First-principles data

* Cl-terminated Si(100)-(2×1) (one Cl per dimer atom), one impact of a neutral 25 eV H atom, incident along the normal, aimed at a point 0.1 Å from the highest Si atom, on a line that passes 0.75 Å from Cl 1.9 Å above the top and 0.10 Å from Si at the top, slab at 0 K: r2SCAN molecular dynamics (remark: not checked against measurements; the slab is thin for this impact; one trajectory, not a mean) number of ruptured substrate bonds in the final configuration 0.00